Computed values

[HSE12s] B2S3 (boron sulfide) in Cmc21, +0.5% [100] uniaxial strain: calculated minimum direct energy gap = 3.162 eV
[r2SCAN] GaZnPt in P-62m: calculated density = 11.94 g cm⁻³, avg. NN distance r_NN = 2.592 Å, unit cell dimension a = 7.016 Å, length of lattice vector c = 3.233 Å, avg. NN distance at the Pt site (11 neighbors) = 2.746 Å